[r2SCAN] YCuBC (P4/nmm): density of states within about 0.2 eV of the Fermi level = 0.251 states/eV per atom
[BEEF-vdW] Pt4Pd3 (Immm), (100) surface, 5.5 Å film: density of states within about 0.2 eV of the Fermi level = 2.136 states/eV per atom
[PBEsol] PtNi6Zn2(100) (C2/m), 15.1 Å film: density of states within about 0.2 eV of the Fermi level = 1.244 states/eV per atom, spin polarisation near the Fermi level = -58.63 %, largest spin moment on one atom = 0.675 μB
[r2SCAN] BaNiSn2(11-20) (R-3m), 6.5 Å film: density of states within about 0.2 eV of the Fermi level = 0.658 states/eV per atom
[HSE06] Li2ZnSi (P63/mmc): density of states within about 0.2 eV of the Fermi level = 0.068 states/eV per atom
[r2SCAN] Ca5Mg4Al(110) (P4/mmm), 8.2 Å film: density of states within about 0.2 eV of the Fermi level = 0.787 states/eV per atom
[HSEsol] HfZrAuAg(110) (P4mm), 4.9 Å film: density of states within about 0.2 eV of the Fermi level = 0.705 states/eV per atom
[r2SCAN] CuAl11 (C2/m), (100) surface, 7.2 Å film: density of states within about 0.2 eV of the Fermi level = 0.406 states/eV per atom
[PBEsol] BaAgSn (P4/nmm), (100) surface, 4.9 Å film (remark: doubtful): density of states within about 0.2 eV of the Fermi level = 0.582 states/eV per atom
[HSE06] Ti2MoCu(110) (P4/mmm), 6.7 Å film: density of states within about 0.2 eV of the Fermi level = 0.634 states/eV per atom
[PBEsol] UAl3(111) (Pm-3m), 4.9 Å film (remark: not the ground state): density of states within about 0.2 eV of the Fermi level = 1.768 states/eV per atom, spin polarisation near the Fermi level = 48.06 %
[r2SCAN] Ta4CoSi(100) (I422), 6.1 Å film: density of states within about 0.2 eV of the Fermi level = 1.074 states/eV per atom